r²SCAN gives LiLa$_2$TcO$_6$ (space group P2$_1$/c) a m(Tc) of 1.06 Bohr magnetons. HSE06 gives YBiRuO$_6$ (space group P-31c) a calculated band gap E$_g$ of 0.00 eV.